First-principles data

O vacancy with added H and OH near the interface of SiO2 on Si(001) (model 2), 0.8 Å from interface 1 on the Si side
functional: r2SCAN
remark: one site in one model; one charge is only metastable; a lower structure may be missing; its rebonding leaves an atom further out short of a bond; the same calculation in HSE06 missed its lab check
defect level (0/-1) above E_V of silicon: 2.86 eV
defect level (0/-2) above E_V of silicon: 1.96 eV
defect level (-1/-2) above E_V of silicon: 1.06 eV